Calculated properties

We ran r2SCAN+U on Ca3FeRhO6 (R-3c) and found that its bulk modulus is 136 GPa. When orthorhombic Mo4CH2 (Pbam, #55) is calculated with DFT-r2SCAN, the bulk modulus is 284 GPa.